First-principles data

We ran r²SCAN on an extra Bi atom in hydrogenated amorphous silicon nitride (SiN:H) with 20% H (charge +3, mean over cells' lowest sites) (remark: the glass is a bond-switching model; the guest binds to a flaw of the glass in some cells) and found that its q_Bader(Bi) is 1.73 e and its N↑ − N↓ is 0.0 μB.

We ran rev-vdW-DF2 on the band of the antisymmetric Mo-N stretch of N bonded to C and three Mo (the lower in wavenumber of 2 such; one mode per cell) at the reacting site after the step NMe2* → NMe* + CH3* (earlier: NMe2 is adsorbed alone) on Mo(110) (clean) (A_cell = 1.1 nm²) (remark: not checked against measurements; the product may have lower forms) and found that its integrated IR absorption intensity per cell, polarised along the surface normal is 0.0 km/mol.

When the complex formed by Hf-site In and Hf-site Lu (InHf–LuHf) in monoclinic hafnium oxide (overall spin moment 1 μB when the defect charge is -1, 0 μB when it is -2, metastable arrangement when it is -2) is calculated with HSE06 (remark: one charge is never the lowest (negative U); the pair isn't bound at some charges; from an extrapolated curve; such values missed their lab check), the structural relaxation energy of the q = -1 state from the atomic positions of the q = -2 state is 0.98 eV and the dimensionless Huang–Rhys coupling constant S for the defect relaxing in charge state -1 from its charge -2 geometry is 31.

When rutile-type TiO2 with 1 La and 1 P substituted on the Ti sublattice per 16-formula-unit cell (most favorable arrangement found, P1 symmetry, no external stress) is calculated with DD-PBE0 on r2SCAN+rVV10 geometries (remark: not checked against measurements; the rutile cell is partly reconstructed; the rutile cell can't hold a distortion that may lower it), the calculated VBM–CBM gap is 3.55 eV.